LuBiMoO6 (space group Pca21); r2SCAN; optical permittivity ε$_{opt}$ 5.06; lowest zone-centre optical mode frequency 42 cm-1; ω$_{max}$(Γ) with LO–TO splitting 909 cm-1; mean polar phonon frequency 105 cm-1
Ca$_{7}$Mg$_{5}$Te$_{4}$O$_{24}$ (space group #146); r2SCAN; optical permittivity ε$_{opt}$ 3.43; lowest zone-centre optical mode frequency 53 cm-1; ω$_{max}$(Γ) with LO–TO splitting 789 cm-1; mean polar phonon frequency 104 cm-1
PbP$_{2}$O$_{6}$ (space group #14); r2SCAN; optical permittivity ε$_{opt}$ 3.01; lowest zone-centre optical mode frequency 33 cm-1; ω$_{max}$(Γ) with LO–TO splitting 1293 cm-1
K$_{2}$SnO$_{3}$ (potassium metastannate) (space group #62); r2SCAN; optical permittivity ε$_{opt}$ 2.94; lowest zone-centre optical mode frequency 57 cm-1; ω$_{max}$(Γ) with LO–TO splitting 713 cm-1
K3Be2F7 (space group C2); r2SCAN; optical permittivity ε$_{opt}$ 1.87
Na$_{2}$ZnSnS$_{4}$ (space group #82); r2SCAN; optical permittivity ε$_{opt}$ 4.33; lowest zone-centre optical mode frequency 89 cm-1; ω$_{max}$(Γ) with LO–TO splitting 382 cm-1; mean polar phonon frequency 191 cm-1
Na3BN2 (space group C2/m); r2SCAN; optical permittivity ε$_{opt}$ 3.14
NbSi$_{2}$P$_{4}$H (space group #194); r2SCAN; optical permittivity ε$_{opt}$ 10.69
Bi$_{2}$InS$_{4}$Cl (space group #12); r2SCAN; optical permittivity ε$_{opt}$ 9.08
BeAlF5 (space group Cmc21); r2SCAN; optical permittivity ε$_{opt}$ 1.77
TlIn$_{5}$S$_{8}$ (space group #12); r2SCAN; optical permittivity ε$_{opt}$ 7.09
KB$_{2}$F$_{7}$ (space group #5); r2SCAN; optical permittivity ε$_{opt}$ 1.70; lowest zone-centre optical mode frequency 49 cm-1; ω$_{max}$(Γ) with LO–TO splitting 1303 cm-1
Ba$_{2}$ZrTiS$_{6}$ (space group #14); r2SCAN; optical permittivity ε$_{opt}$ 11.34
RbKPdTe2 (space group Pmmn); r2SCAN; optical permittivity ε$_{opt}$ 6.85
K$_{2}$LiBF$_{6}$ (space group #225); r2SCAN; optical permittivity ε$_{opt}$ 2.15; min. optical phonon freq. -210 cm-1; ω$_{max}$(Γ) with LO–TO splitting 697 cm-1
Ba$_{2}$YTaO$_{6}$ (barium yttrium tantalate) (space group #225); r2SCAN; optical permittivity ε$_{opt}$ 4.26; lowest zone-centre optical mode frequency -74 cm-1; ω$_{max}$(Γ) with LO–TO splitting 826 cm-1
Sr4Al6WO16 (space group I-4); r2SCAN; optical permittivity ε$_{opt}$ 2.62; lowest zone-centre optical mode frequency 56 cm-1; ω$_{max}$(Γ) with LO–TO splitting 982 cm-1
K$_{2}$ZrF$_{6}$ (dipotassium hexafluorozirconate) (space group #15); r2SCAN; optical permittivity ε$_{opt}$ 2.25; min. optical phonon freq. 61 cm-1; ω$_{max}$(Γ) with LO–TO splitting 565 cm-1; largest principal refractive index 1.52; max. principal BEC of Zr 4.88 e
Hg(IO$_{3}$)$_{2}$ (mercury diiodate) (space group #4); r2SCAN; optical permittivity ε$_{opt}$ 4.29; lowest zone-centre optical mode frequency 33 cm-1; ω$_{max}$(Γ) with LO–TO splitting 802 cm-1; mean polar phonon frequency 73 cm-1
CaGeO$_{3}$ (calcium metagermanate) (space group #167); r2SCAN; optical permittivity ε$_{opt}$ 4.05; lowest zone-centre optical mode frequency 60 cm-1; ω$_{max}$(Γ) with LO–TO splitting 819 cm-1; mean polar phonon frequency 186 cm-1
BaBeF$_{4}$ (barium beryllium fluoride) (space group #141); r2SCAN; optical permittivity ε$_{opt}$ 2.05
Na3PS4 (space group I-43m); r2SCAN; optical permittivity ε$_{opt}$ 3.99
KAsH$_{2}$ (space group #44); r2SCAN; optical permittivity ε$_{opt}$ 3.30; lowest zone-centre optical mode frequency 85 cm-1; ω$_{max}$(Γ) with LO–TO splitting 2133 cm-1
LiPa$_{3}$S$_{8}$ (space group #38); r2SCAN; optical permittivity ε$_{opt}$ 9.24
Pb$_{4}$SCl$_{6}$ (space group #44); r2SCAN; optical permittivity ε$_{opt}$ 5.24
elpasolite Cs$_{2}$KInF$_{6}$; r2SCAN; optical permittivity ε$_{opt}$ 2.19; lowest zone-centre optical mode frequency 30 cm-1; ω$_{max}$(Γ) with LO–TO splitting 502 cm-1
alpha-BaSn(PO$_{4}$)$_{2}$; r2SCAN; optical permittivity ε$_{opt}$ 2.81
RbNa$_{2}$Nb$_{3}$O$_{9}$ (space group #183); r2SCAN; optical permittivity ε$_{opt}$ 4.33
Na3AuS2 (space group R-3c); r2SCAN; optical permittivity ε$_{opt}$ 4.04
Rb$_{3}$LuF$_{6}$ (space group #15); r2SCAN; optical permittivity ε$_{opt}$ 2.07; lowest zone-centre optical mode frequency -12 cm-1; ω$_{max}$(Γ) with LO–TO splitting 484 cm-1
PbBrCl$_{3}$ (space group #11); r2SCAN; optical permittivity ε$_{opt}$ 4.61
ZnAsP (space group P21); HSE06; optical permittivity ε$_{opt}$ 8.55; lowest zone-centre optical mode frequency 93 cm-1; ω$_{max}$(Γ) with LO–TO splitting 401 cm-1